DFT results

Within rev-vdW-DF2 with spin-orbit coupling, an antiparallel bilayer of boron phosphide in Ab Ba stacking (sites lettered from the bottom, anions in capitals) (remark: not checked against measurements) is found to have an E_VBM − E_vac (top-side vacuum, k at 0.94 of Γ→K) of -5.288 eV, a layer 1 character of the valence-band maximum (bottom layer = 1) of 50 %, a layer 2 character of the valence-band maximum (bottom layer = 1) of 50 %, a conduction band minimum relative to the vacuum above (at 0.82 of the way from M to K) of -4.393 eV, a wavefunction weight on layer 1 from the bottom at the conduction band edge Ec of 50 % and a wavefunction weight on layer 2 from the bottom at the conduction band edge Ec of 50 %.
A lanthanum-on-carbon substitution in 4H-silicon carbide (4H polytype, hexagonal (h) C site, charge +2, 1 unpaired electron, La relaxed off the site, no free-carrier scattering, 1e20 defects/cm³) was studied in HSE06 (partly with r2SCAN force constants) + T-matrix and Boltzmann transport (remark: the same calculation in r2SCAN missed its lab check on dopants that give free carriers; the defect's scattering is probably a little low; leaves out scattering by the defect's spin or reorientation; from a small supercell, whose images affect the defect strongly), where its average phonon-defect scattering rate at 2 THz due to force-constant changes only equals 0.44 ns⁻¹, its average phonon-defect scattering rate at 3 THz due to force-constant changes only equals 2.6 ns⁻¹, its average phonon-defect scattering rate at 4 THz due to force-constant changes only equals 11 ns⁻¹, its average phonon-defect scattering rate at 6 THz due to force-constant changes only equals 170 ns⁻¹, its average phonon-defect scattering rate at 8 THz due to force-constant changes only equals 230 ns⁻¹ and its average phonon-defect scattering rate at 12 THz due to force-constant changes only equals 180 ns⁻¹.
Within r2SCAN+rVV10, the reaction Ge-Se + H2 → Ge-H + H-Se of one molecule with one Ge-Se bond in amorphous GeSe (at one 2.53 Å bond picked for a low transition state, with the attacked Ge bonded to 2 Se and 1 Ge, and the leaving Se to 2 Ge at an angle of 99° to the bond, with the molecule beside it, before it reacts) (remark: a learned potential made the glass) is found to have a net charge on the attacked Ge by Bader partitioning of 0.58 e, a Bader charge on the leaving Se atom of -0.61 e, a net atomic charge of the molecule's attacking H from Bader analysis of -0.06 e and a net atomic charge of the transferred H from Bader analysis of 0.03 e.
zirconia (ZrO2) [P42/nmc, No. 137] (tetragonal structure, in tension along [110], other stresses relaxed) was studied in DFT-r2SCAN (remark: past the first instability in r2SCAN), where its transverse strain ε_[001] under an applied tensile strain of 35% equals 8.9 %, its transverse strain ε_[001] under an applied tensile strain of 37.5% equals 10.2 %, its transverse strain ε_[001] under an applied tensile strain of 40% equals 11.5 %, its transverse strain ε_[001] under an applied tensile strain of 42.5% equals 12.6 %, its transverse strain ε_[001] under an applied tensile strain of 45% equals 13.8 % and its transverse strain ε_[001] under an applied tensile strain of 47.5% equals 14.1 %.
Within PBEsol on HSE06 geometries, C on N's site next to Mg on Si's site in β-Si3N4 [P63/m] (charge 0, spin 1/2, on the N site with 3 Si at a mean 1.73 Å, about C1 symmetry, nucleus: Si with 3 N at 1.71 to 1.73 Å and 1 C at 1.91 Å, 1.91 Å from the atom with the most spin, the lower in isotropic coupling's size of 2 such) (remark: the isotropic part lacks core polarization) is found to have a ²⁹Si isotropic hyperfine coupling constant of 10.9 MHz and a ²⁹Si anisotropic hyperfine parameter b (with A∥ = a + 2b) of -1.92 MHz.
An argon interstitial defect in sellaite (magnesium fluoride) was studied in DFT-r2SCAN, where its net atomic charge of Ar from Bader analysis, defect charge state 0 equals -0.05 e.
GaEt3 adsorbed on bare θ-TaN(0001), ending in Ta (coverage 1.12 per nm², intact) was studied in rev-vdW-DF2 (remark: the same calculation in r2SCAN+rVV10 missed its lab check; the surface is metastable, as it has a lower form; at best metastable, as a reacted form is lower in r2SCAN+rVV10), where its ΔE_ads (negative means binding) equals -2.56 eV.
Within r2SCAN ΔSCF on r2SCAN+rVV10 geometries, an Al atom (in C4H10AlO; bonded to O and C, and to 2 O of the surface) of reacted AlMe2(OiPr) (split into C4H10AlO (on Hf and O) and CH3 (on Hf)) on clean monoclinic HfO2(001) slab (coverage 0.95 per nm²) (remark: its lab check passed, but had no case like this; the surface is metastable, as it has a lower form; its calibration, in a metal, may not carry over; other products may be lower) is found to have an Al 2p3/2 core-level binding energy (CLBE, from the surface's pre-adsorption vacuum level, aligned to one measured peak) of 79.21 eV.
A tin-on-carbon substitution in titanium carbide (TiC) [Fm-3m, No. 225] (rich limits set by the pure elements or spontaneous vacancies, ignoring other compounds) was studied in PBEsol on r2SCAN geometries (remark: not checked against measurements), where its solution energy of Sn under Ti-rich conditions, relative to bulk Sn equals 5.73 eV and its solution energy of Sn under C-rich conditions, relative to bulk Sn equals 6.40 eV.
Vacancy-mediated rhenium diffusion in titanium monosilicide (TiSi) [Pnma, No. 62] (on Ti's site, paired with a vacancy of Ti, axes b < c < a) was studied in optB86b-vdW on r2SCAN geometries (remark: not checked against measurements; activation energies built on it missed their lab check), where its energy barrier for migration parallel to [010] equals 3.41 eV, its upper-bound activation energy for migration in three dimensions equals 3.64 eV and its highest saddle-point energy for solute jumps, relative to the most stable solute–vacancy pair equals 3.41 eV.
an adsorbed rhenium cluster of 3 atoms on clean RuO2(110) (lowest form found, including any reaction with the surface) was studied in DFT-PBEsol (remark: the same calculation in r2SCAN+rVV10 missed its lab check; it reacts with the surface, and a lower structure may well be missing; the slab's magnetism may be an artefact), where its −E_form per atom of the adsorbed cluster, relative to isolated adatoms (positive = stable) equals 0.24 eV, its E/atom above the bulk metal equals 0.69 eV and its cluster binding energy per atom with respect to atoms in vacuum (> 0 if bound) equals 8.10 eV.
A potassium-on-aluminum substitution in wurtzite aluminum nitride [P63mc, No. 186] (charge +1, spin 3/2, about C3v symmetry, nucleus: Al with 4 N at 1.86 to 1.89 Å, 1.89 Å from the atom with the most spin, mean of 6 alike) was studied in DFT-HSE06 (remark: a state with opposed spins is lower; the ground state is unsure; the isotropic part lacks core polarization), where its isotropic hyperfine parameter a for ²⁷Al equals -9.39 MHz and its ²⁷Al dipolar hyperfine coupling b (A∥ = a_iso + 2b) equals 0.26 MHz.